Calculated properties

compound & symmetry & method & result \\
\hline
Th$_{6}$Si$_{5}$Te$_{3}$ & No. 166 & r2SCAN meta-GGA & charge-current spin polarization P$_{j}$ (majority spin positive) 0.0 %; intraband plasma frequency maximised over crystal directions 4.77 eV; ρλ figure of merit 21.3 10⁻¹⁶ Ω m²; resistivity × electron MFP, best axis 14.4 10⁻¹⁶ Ω m²; √⟨v_F²⟩ 6.16 10⁵ m/s \\
moncheite (platinum ditelluride) & - & r2SCAN+rVV10 & charge-current spin polarization P$_{j}$ (majority spin positive) 0.0 %; √⟨v_F²⟩ 6.25 10⁵ m/s; min. plasma freq. over all directions 3.94 eV; ρλ figure of merit 20.0 10⁻¹⁶ Ω m²; resistivity × electron MFP, best axis 19.8 10⁻¹⁶ Ω m²; (ρλ)_max (worst axis) 20.2 10⁻¹⁶ Ω m² \\
SrCuSi & P63/mmc & r2SCAN meta-GGA & charge-current spin polarization P$_{j}$ (majority spin positive) 0.0 % \\
Hg$_{2}$TaS$_{2}$ & No. 166 & r2SCAN meta-GGA & charge-current spin polarization P$_{j}$ (majority spin positive) 0.0 %; min. plasma freq. over all directions 1.23 eV; intraband plasma frequency maximised over crystal directions 3.47 eV; ρλ figure of merit 21.0 10⁻¹⁶ Ω m²; resistivity × electron MFP, best axis 14.9 10⁻¹⁶ Ω m²; (ρλ)_max (worst axis) 113.7 10⁻¹⁶ Ω m² \\
Th2NiC2 & I4/mmm & r2SCAN meta-GGA & charge-current spin polarization P$_{j}$ (majority spin positive) 0.0 % \\
ReGa$_{3}$ & No. 62 & r2SCAN meta-GGA & charge-current spin polarization P$_{j}$ (majority spin positive) 0.0 %; min. plasma freq. over all directions 1.51 eV; intraband plasma frequency maximised over crystal directions 2.54 eV; ρλ figure of merit 42.7 10⁻¹⁶ Ω m²; resistivity × electron MFP, best axis 28.1 10⁻¹⁶ Ω m²; (ρλ)_max (worst axis) 91.9 10⁻¹⁶ Ω m² \\
YCoGe2 & Cmcm & r2SCAN meta-GGA & charge-current spin polarization P$_{j}$ (majority spin positive) 0.0 %; min. plasma freq. over all directions 2.71 eV; intraband plasma frequency maximised over crystal directions 5.65 eV; ρλ figure of merit 13.7 10⁻¹⁶ Ω m²; ρλ product along the best axis 9.3 10⁻¹⁶ Ω m²; (ρλ)_max (worst axis) 38.9 10⁻¹⁶ Ω m² \\
Sr$_{2}$Ag$_{2}$Te & No. 166 & r2SCAN+rVV10 & charge-current spin polarization P$_{j}$ (majority spin positive) 0.0 %; √⟨v_F²⟩ 6.63 10⁵ m/s; min. plasma freq. over all directions 2.40 eV; ρλ figure of merit 30.1 10⁻¹⁶ Ω m²; resistivity × electron MFP, best axis 23.9 10⁻¹⁶ Ω m²; (ρλ)_max (worst axis) 62.1 10⁻¹⁶ Ω m² \\
U2Os3Ga & P63/mmc & r2SCAN meta-GGA & charge-current spin polarization P$_{j}$ (majority spin positive) -10 %; min. plasma freq. over all directions 2.44 eV; intraband plasma frequency maximised over crystal directions 3.38 eV; ρλ figure of merit 16.0 10⁻¹⁶ Ω m²; resistivity × electron MFP, best axis 11.1 10⁻¹⁶ Ω m²; (ρλ)_max (worst axis) 20.5 10⁻¹⁶ Ω m² \\
YIrB$_{2}$ & No. 62 & r2SCAN meta-GGA & charge-current spin polarization P$_{j}$ (majority spin positive) 0.0 %; min. plasma freq. over all directions 1.06 eV; intraband plasma frequency maximised over crystal directions 1.59 eV; ρλ figure of merit 85.4 10⁻¹⁶ Ω m²; resistivity × electron MFP, best axis 59.0 10⁻¹⁶ Ω m²; (ρλ)_max (worst axis) 129.3 10⁻¹⁶ Ω m² \\
PaWBeB & No. 19 & DFT (PBEsol) & charge-current spin polarization P$_{j}$ (majority spin positive) 0.0 % \\
Ti$_{2}$Pd$_{3}$Pt$_{3}$ & No. 194 & r2SCAN meta-GGA & charge-current spin polarization P$_{j}$ (majority spin positive) 0.0 %; min. plasma freq. over all directions 1.35 eV; intraband plasma frequency maximised over crystal directions 1.64 eV; ρλ figure of merit 71.6 10⁻¹⁶ Ω m²; resistivity × electron MFP, best axis 59.5 10⁻¹⁶ Ω m²; (ρλ)_max (worst axis) 120.8 10⁻¹⁶ Ω m² \\
Nd$_{2}$SbTe$_{3}$ & No. 115 & r2SCAN+rVV10 & charge-current spin polarization P$_{j}$ (majority spin positive) 0.0 %; √⟨v_F²⟩ 13.87 10⁵ m/s; min. plasma freq. over all directions 0.57 eV; ρλ figure of merit 30.2 10⁻¹⁶ Ω m²; resistivity × electron MFP, best axis 20.2 10⁻¹⁶ Ω m²; intraband plasma frequency maximised over crystal directions 5.86 eV \\
YZrNi$_{2}$Ge$_{4}$ & No. 71 & r2SCAN meta-GGA & charge-current spin polarization P$_{j}$ (majority spin positive) 0.0 %; min. plasma freq. over all directions 2.62 eV; intraband plasma frequency maximised over crystal directions 3.82 eV; ρλ figure of merit 24.5 10⁻¹⁶ Ω m²; resistivity × electron MFP, best axis 18.6 10⁻¹⁶ Ω m²; (ρλ)_max (worst axis) 33.1 10⁻¹⁶ Ω m² \\
2H-niobium disulfide & No. 194 & DFT (PBEsol) & charge-current spin polarization P$_{j}$ (majority spin positive) 0.0 % \\
Pt$_{2}$Cu$_{7}$Al$_{7}$ & No. 12 & r2SCAN meta-GGA & charge-current spin polarization P$_{j}$ (majority spin positive) 0.0 %; min. plasma freq. over all directions 4.36 eV; intraband plasma frequency maximised over crystal directions 5.02 eV; ρλ figure of merit 16.9 10⁻¹⁶ Ω m²; resistivity × electron MFP, best axis 15.3 10⁻¹⁶ Ω m²; (ρλ)_max (worst axis) 18.0 10⁻¹⁶ Ω m² \\